First-principles data

r²SCAN run on Co9GdSi2 (space group I4_1/amd) (remark: doubtful: it includes the strain energy of another functional's geometry) finished: enthalpy of formation = -0.21 eV atom⁻¹
PET-OMat-S (machine-learned potential) run on Ta3Ti3Ge4 (space group Amm2) finished: bulk modulus K = 162 GPa
PBEsol run on RuNi2Cu2 (space group R-3m), (10-11) surface, 4.4 Å film finished: specific surface energy = 2.48 J m-2
HSE06 run on CsAlH2 (space group Cmcm), neutral Cs vacancy, 64-atom cell finished: computed largest gap near EF = 1.423 eV, computed ε(lowest unoccupied) − ε(highest occupied) = 0.000 eV